MACE-MPA-0 (machine-learned potential) predicts that NiAuCuIn (P4₂/mmc, no. 131) has a cell volume per atom of 15 Å3/atom. GGA-PBEsol predicts that AuAg (R-3m) has a cell volume per atom of 17 Å3/atom.